{"formula": "Ti2IrPtCu2Al2", "sg": "P-4m2, #115", "case": "neutral vacant Pt site (VPt), 32-atom cell", "xc": "r²SCAN+SOC", "density of states within about 0.4 eV of the Fermi level [states/eV per atom]": 0.555}
{"formula": "FeCoNi6", "sg": "Fm-3m", "xc": "HISS", "density of states within about 0.4 eV of the Fermi level [states/eV per atom]": 0.364, "spin polarisation near the Fermi level [%]": -44.70, "largest spin moment on one atom [μB]": 3.386}
{"formula": "Ba2Au4In3Sb", "sg": "C222, #21", "case": "Pb substituting for In (PbIn) (5-fold site), 1 in 9", "xc": "rev-vdW-DF2", "density of states within about 0.4 eV of the Fermi level [states/eV per atom]": 0.520}
{"formula": "Ta2Ru5Co", "sg": "P4/mmm, #123", "case": "Nb substituting for Ta (NbTa) (next to 4 Co and 8 Ru), 25% Nb", "xc": "PBEsol", "density of states within about 0.4 eV of the Fermi level [states/eV per atom]": 1.129}
{"formula": "Ca2Ru3CoGe4", "sg": "P-4m2, #115", "case": "neutral Co-on-Ru antisite (CoRu) (site 2 of 3), 30-atom cell", "xc": "LDA", "density of states within about 0.4 eV of the Fermi level [states/eV per atom]": 0.570}
{"formula": "GeSi8C", "sg": "R3m, #160", "case": "Pb substituting for Si (PbSi) (site 1 of 8), 1 in 32", "xc": "HSE12s", "density of states within about 0.4 eV of the Fermi level [states/eV per atom]": 0.057}
{"formula": "Ag6GaSn", "sg": "P4/mmm, #123", "case": "Pb substituting for Ag (PbAg) (next to 8 Ag and 4 Ga), 1 in 24", "xc": "HSEsol", "remark": "doubtful", "density of states within about 0.4 eV of the Fermi level [states/eV per atom]": 0.264}
{"formula": "Co5Pd", "sg": "P-3m1, #164", "case": "Ag substituting for Pd (AgPd), 12.5% Ag", "xc": "BEEF-vdW", "density of states within about 0.4 eV of the Fermi level [states/eV per atom]": 1.010, "spin polarisation near the Fermi level [%]": -66.84, "net spin moment of the cell [μB]": 68.47, "largest spin moment on one atom [μB]": 1.812}
{"formula": "PdAu2Zn2", "sg": "R-3m, #166", "xc": "PBEsol", "density of states within about 0.4 eV of the Fermi level [states/eV per atom]": 0.240}
{"formula": "Sc3MnS6", "sg": "R3", "case": "Ti substituting for Sc (site 1 of 3), 1 in 9", "xc": "HSE06", "density of states within about 0.4 eV of the Fermi level [states/eV per atom]": 0.203, "spin polarisation near the Fermi level [%]": 97.94, "net spin moment of the cell [μB]": 13, "largest spin moment on one atom [μB]": 4.460}
{"formula": "Zr3SeTe5", "sg": "P3m1", "case": "neutral H interstitial, 36-atom cell", "xc": "LDA", "density of states within about 0.4 eV of the Fermi level [states/eV per atom]": 0.306}
{"formula": "Ca3Pt6B2Si", "sg": "C2/m, #12", "case": "neutral B interstitial (B_{i}), 36-atom cell", "xc": "PBEsol", "density of states within about 0.4 eV of the Fermi level [states/eV per atom]": 0.330}